formula; symmetry; case; functional; remark; result
Na2BiInTe4; P2/m, #10; -; DFT (LDA); -; V/N 30 Å³ per atom
BaSr2Tl3S3Cl3; Cm, #8; +1% isotropic strain within the (001) plane; PET-OMAD-S (machine-learned potential); -; V/N 31 Å³ per atom
Pt6Zn2N; Fm-3m; -; r2SCAN+rVV10; -; calculated band gap 0.0 eV
CdHg3SeTe3; R3m; -; Stillinger-Weber (force field); without LO-TO splitting; maximum zone-center phonon frequency (no LO-TO splitting) 217 cm⁻¹